First-principles data

Q: What does DD-PBE0 on HSE06 geometries give for a substitutional Au dopant neighboring a substitutional N dopant in Si (charge 0, spin 1, about C3v symmetry) (remark: the ground state is unsure)?
A: The total gold spin population is 0.37 electrons, the total nitrogen spin population is 0.01 electrons and the total silicon spin population is 1.61 electrons.